First-principles data

MACE-MPA-0 (machine-learned potential) run on omega-phase titanium, substitutional palladium (Pd_Ti) (11-fold site), 1 of 36 replaced finished: substitution energy = -0.9 eV
PET-MAD-S 1.6 (machine-learned potential) run on WC-type zirconium monotelluride, selenium replacing tellurium (Se_Te), 1 of 18 replaced finished: substitution energy = -0.8 eV
HSE06 run on tetragonal LaCr2Si2C [P4/mmm, #123], manganese replacing chromium (Mn_Cr), 1 of 8 replaced (remark: doubtful) finished: substitution energy = -3.9 eV
AM05 run on tetragonal HfRh4Zn2Si [P4/mmm, #123], antimony replacing silicon (Sb_Si), 1 of 4 replaced (remark: doubtful: it includes the strain energy of another functional's geometry) finished: substitution energy = 1.6 eV